N_O in amorphous In-Ga-Zn-O (In:Ga:Zn = 5:1:3), replacing O that had bonds to Zn (1.99 and 2.12 Å) and In (2.08 and 2.19 Å), n-type limit (EF at CBM), ½N2 and ½O2 reservoirs by HSE06 (relaxed in HSE06) (remark: a learned potential made the glass; not checked against measurements, and a related check on crystals missed; one site in one model; may include the glass's own relaxation) -> charged-state formation energy (q = +1) 4.98 eV, charged-state formation energy (q = 0) 4.55 eV
reaction Rh(CH2CHCH2)(CO)2(g) + 2 Al(CH3)2Cl(g) → RhAl(s) + Al(CH3)Cl2(g) + CH3CHCH2(g) + 3/2 C2H2(g) + 2 CO(g) + 5/2 H2(g) by ωB97M-V with measured sublimation enthalpies and rev-vdW-DF2's formation energy of the solid (remark: this method missed its lab check) -> ΔrH(298 K) 2.08 eV
the second transition state in the aqueous cleavage of the Si-O bond of Si(OH)3-OH by HF2⁻, 3 further explicit waters, etchant at 1 mol/L, associative path; at this point: 2 H transfers by B3LYP-D4/C-PCM -> Si–O distance to the leaving group 1.773 angstrom, unsigned wavenumber of the imaginary mode 604 1/cm
GaInO4Zn (space group #160), zinc-site magnesium, ordered model, charge q = 0 by HSE06 -> on-site force constant of Mg along the softest direction 10.5 eV/Å², on-site force constant of Mg along the intermediate principal axis 13.1 eV/Å², largest eigenvalue of the on-site force-constant matrix of Mg 13.1 eV/Å²
aminated monoclinic HfO2(001) (bridging NH2: 3.8 nm⁻², bridging OH: 3.8 nm⁻²), O atom (bonded to C, and to 2 Hf of the surface) of intact adsorbed acetic acid, coverage = 0.95/nm2 by PBEsol ΔSCF on r2SCAN+rVV10 geometries (remark: its lab check passed, but had no case like this; the surface is metastable, as it has a lower form; at best metastable, as a reacted form is lower; a bond of the surface opens) -> BE(O 1s) relative to E_vac of the surface prior to adsorption (single-line experimental calibration) 536.03 eV, binding energy offset of the oxygen 1s photoemission peak from the substrate's own peak 1.21 eV
diamond cubic Si (space group Fd-3m), As on Si's site next to C on Si's site, net spin 0 μB at charge +1 and 1 μB at charge 0 by DD-r2SCAN (remark: the pair isn't bound at some charges; such barriers missed their lab check, and real ones can be far lower) -> classical activation energy for hole capture at charge 0, from the CC diagram 0.01 eV
transfer of one CH3CH(CH2)CH3 ligand from adsorbed Al(CH3CH(CH2)CH3)2(Me-amd) to the Al/Co-terminated CoAl(110) surface to leave adsorbed Al(CH3CH(CH2)CH3)(Me-amd), Me-amd: N,N'-dimethylacetamidinate by harmonic transition-state theory on r2SCAN+rVV10//rev-vdW-DF2 (remark: the same calculation in rev-vdW-DF2 missed its lab check on barriers; the saddle has no imaginary mode on a rigid slab; the slab's lower magnetic state isn't used) -> 300 °C reverse rate constant per site at unit coverages, log10(k/s⁻¹) 1.6, log10 of the reactive sticking coefficient at 300 °C 0.0
gas-phase dissociative ionization e⁻ + WCp(CO)2 → WCp(CO) + CO⁺ + 2 e⁻ by r2SCAN-D4//ωB97X-D3(BJ) (remark: not checked against measurements; a ground state's spin is unsure) -> thermodynamic threshold (T = 0 K) 16.52 eV
gas-phase dissociative electron attachment e⁻ + SnCl2(NMe2) → SnCl(NMe2)⁻ + Cl by ωB97M-V//ωB97X-D3(BJ) (remark: not checked against measurements) -> thermodynamic threshold (T = 0 K) 1.34 eV
amorphous Al2O3 on an amorphous InGaZn4O7 substrate, added Si atom (bonded to 4 O at 1.63 to 1.69 Å; 2.6 Å into the amorphous InGaZn4O7 from the interface) at Si on Zn's site with added H (charge +3; 2.3 Å into the amorphous InGaZn4O7 from the interface) in a stack by HSE06 (remark: one small model of the interface; includes a wider rearrangement of the stack) -> ground-state IAO charge of Si 1.65 e
WOF4* → WOF3* + F* on W(110) by harmonic transition-state theory on optB88-vdW//rev-vdW-DF2 (remark: the same calculation in rev-vdW-DF2 missed its lab check on barriers) -> base-10 logarithm of the forward reaction rate constant in s⁻¹ at 200 °C 11.5, base-10 logarithm of the forward reaction rate constant in s⁻¹ at 300 °C 11.7, base-10 logarithm of the forward reaction rate constant in s⁻¹ at 400 °C 11.9, 300 °C reverse rate constant per site at unit coverages, log10(k/s⁻¹) 4.7, log10 of the reactive sticking coefficient at 300 °C 0.0
gas-phase dissociative electron attachment e⁻ + Ir(acac)(C4H6) → Ir(acac)⁻ + 1,3-C4H6, acac: acetylacetonato, ligand: butadiene by PBE0-D3(BJ)//ωB97X-D3(BJ) (remark: not checked against measurements; a ground state's spin is unsure) -> thermodynamic threshold (T = 0 K) 3.58 eV
annealed hcp Ru(10-10) surface with 7.6 randomly deposited N atoms per nm², mean of 2 samples, cut with its top layer 0.78 Å above the next, 92 Å² surface cell by PBEsol + Boltzmann transport (remark: the same calculation in r2SCAN missed its lab check) -> drift-momentum loss fraction 1 − p on electron scattering (specular = 0) 0.740, resistivity size-effect coefficient per surface, Δρ × t, thick-film limit, average over current directions 5.02 μΩ cm nm, resistivity increase due to surface scattering times film thickness, per surface, for thick films carrying current along [1-210] 6.60 μΩ cm nm, resistivity increase due to surface scattering times film thickness, per surface, for thick films carrying current along [0001] 3.43 μΩ cm nm
CuPt7 (space group #225) by TASK (remark: not checked against measurements) -> areal ballistic conductance for transport normal to the (001) plane 1.49 ×10¹⁵ S/m², areal ballistic conductance for transport normal to the (110) plane 1.48 ×10¹⁵ S/m², areal ballistic conductance for transport normal to the (111) plane 1.40 ×10¹⁵ S/m², mean ballistic G/A, averaged over all planes 1.49 ×10¹⁵ S/m²
amorphous Al2O3 with 7.2 OH per nm², surface Al atom (bonded to 5 O, and to Cl of the adsorbate; 1.9 Å below the adsorbate-free surface's top heavy atom) beside intact adsorbed InCl3, coverage 0.90 per nm² by HSE06 ΔSCF on r2SCAN+rVV10 geometries (remark: its lab check passed, but had no case like this; one small patch, and a learned potential made the glass; the surface is metastable, as it has a lower form; its calibration, in a metal, may not carry over; a bond of the surface opens) -> BE(Al 2p3/2) relative to E_vac of the surface prior to adsorption (single-line experimental calibration) 79.81 eV
gas-phase dissociative electron attachment e⁻ + GaMe(OH)2 → Ga(OH)2 + CH3⁻ by r2SCAN-D4//ωB97X-D3(BJ) (remark: not checked against measurements) -> thermodynamic threshold (T = 0 K) 3.09 eV
transition state of the gas-phase ligand exchange Pt(acac)2 + AlH(CH3)2 → PtH(acac) + Al(acac)(CH3)2, singlet path; acac: acetylacetonate by ωB97X-D3(BJ) -> Al-O distance (forming bond) 1.91 angstrom, Mayer's bond order for the nascent aluminum-oxygen bond 0.49
gaseous SiF(NH2), name: amidofluorosilicon by ωB97M-V//ωB97X-D3(BJ) -> energy change of the cation on relaxation from the neutral geometry -0.44 eV
the reaction CH3I* → CH3* + I* on Al-terminated Al3Ti(110) by rev-vdW-DF2 -> stretched C-I bond length in the TS geometry (bond breaking) 2.62 angstrom, absolute value of the transition-state imaginary frequency, frozen slab 336 1/cm, net adsorbate charge at the transition state from Bader analysis -0.43 e, E_ZPE(TS) − E_ZPE(IS) -0.05 eV
hydroxylated m-ZrO2 (-111) surface, bridging OH density 4.5 nm⁻², following replacement of 4.5 OH nm⁻² by F, in-plane supercell area: 1.33 nm2 by rev-vdW-DF2//r2SCAN+rVV10 -> vacuum potential energy step change from the unmodified surface, relative to the deep-slab potential 0.84 eV
WF6 + SiCl4 → WClF5 + SiCl3F (gas-phase ligand exchange) by transition-state theory with Eckart tunneling on PBE0-D3(BJ)//ωB97X-D3(BJ) (remark: not checked against measurements) -> log10(k∞/cm³ molecule⁻¹ s⁻¹) at 100 °C -34.3, log10(k∞/cm³ molecule⁻¹ s⁻¹) at 200 °C -30.1, log10(k∞/cm³ molecule⁻¹ s⁻¹) at 300 °C -27.4, log10(k∞/cm³ molecule⁻¹ s⁻¹) at 400 °C -25.4
hydrogen-free a-SiOC containing 9 at.% carbon (Si42C10O64 cell), one CO2 molecule, one amorphous cell, at its Si7O7 ring bottleneck, nearest atom 2.27 Å from the center in the gas-free matrix, minimum penetrant–matrix distance C–O 2.43 Å by transition-state theory on r2SCAN+rVV10 (remark: not checked against measurements; the glass is a bond-switching model; for the intact gas, which may also react with the glass; uncertain by an order of magnitude or more; a real film may be far more permeable) -> decimal logarithm of the permeability P (mol m⁻¹ s⁻¹ Pa⁻¹) of that simulation cell in the dilute-gas limit at 200 °C -23.6, decimal logarithm of the permeability P (mol m⁻¹ s⁻¹ Pa⁻¹) of that simulation cell in the dilute-gas limit at 400 °C -21.3, decimal logarithm of the permeability P (mol m⁻¹ s⁻¹ Pa⁻¹) of that simulation cell in the dilute-gas limit at 900 °C -18.9
perovskite (SrTiO3)_4 containing 1 substitutional Ba at Sr positions, film with +2% biaxial strain in the (110) plane, Pm symmetry, pseudocubic frame with a ≤ b by PBEsol (remark: not checked against measurements; for one orientation of the dopants; omits the quantum motion that keeps real SrTiO3 non-polar; includes local shifts around the defects) -> average Ti polar off-centering along a 0.081 angstrom, site-averaged Ti polar displacement δb 0.081 angstrom, mean Ti polar displacement along the c axis 0.131 angstrom
individual Cu atom on the (0001) surface of Ti by RPBE (remark: the same calculation in r2SCAN+rVV10 missed its lab check on barriers) -> hopping diffusion barrier E_hop along the lowest-barrier direction 0.024 eV